Calculated properties

We ran r2SCAN on an Al substitutional on Si (Al(Si)) in C40 WSi2 (1 of 18 replaced) and found that its substitution energy E_sub is -0.5 eV. When a (110)-oriented surface of monoclinic Co3In2O8 (C2/m) (t_film = 9.9 Å) is calculated with PBEsol, the vacuum work function is 5.3 eV. We ran r2SCAN on the (100) surface of SrMgGe (Pnma) (15.5 Å film) and found that its vacuum work function is 4.2 eV. When a neutral vacant Rb site (Va(Rb)) in tetragonal Rb2PdAgF6 (I4/mmm) (30-atom cell, chemical potentials of the pure elements) is calculated with LDA (remark: doubtful: it includes the strain energy of another functional's geometry), the ΔEf is 5.0 eV. When a Cd substitutional on Cr (Cd(Cr)) in rhombohedral CrAuF6 (R-3) (1 of 4 replaced) is calculated with r2SCAN, the a is 5.064 Å, the c lattice constant is 14.25 Å, the ⟨d⟩ from the doped site to its 6 NNs is 2.210 Å and the volume change per atom is 5.377 %. We ran PBEsol on monoclinic Cd2TaNbO7 (Cm) and found that its electron effective mass m* is 0.71 m_0. When L12 UAl3 is calculated with AM05+SOC (remark: not the ground state), the near-Fermi-level density of states (DOS, window half-width ≈ 0.4 eV) is 1.540 states/eV per atom, the maximum atom-resolved spin moment is 1.477 Bohr magnetons and the max. abs. orbital moment on a single atom is 1.587 Bohr magnetons. When a N substitutional on O (N(O)) in rhombohedral Sr2ScRuO6 (R-3) (1 of 18 replaced) is calculated with r2SCAN (remark: not the ground state), the theoretical energy gap between occupied and unoccupied states is 0.193 eV.